First-principles data

Within r2SCAN+SOC, intermetallic ZrTa₂Ru₆In₃ [Cmmm, orthorhombic] is found to have a volume per atom of 16 Å³ per atom.